orthorhombic Pb3ZrTi2O9 (Cmm2, #35) (shear strain of +6.75% between the [010] and [100] directions) was studied in MACE-MPA-0 (machine-learned potential), where its energy relative to the unstrained cell equals 8.811 meV/atom and its shear stress equals 2.838 GPa.
Within DFT-PBEsol, L12 LuAl3 (Pm-3m, #221) ((001) biaxial strain, ε_∥ = +2%, ε_⊥ = 0) is found to have a lowest optical phonon at the zone centre (negative if imaginary) of 167.4 cm⁻¹.
cotunnite-type lead(II) fluoride (under biaxial strain of +1.2% in the (001) plane) was studied in GLLB-SC, where its hole mass (harmonic mean over directions) equals 1.786 m_e.
Within rev-vdW-DF2, tetragonal Cd2SSe (P4/mmm, #123) is found to have a volume of 22 Å³ per atom.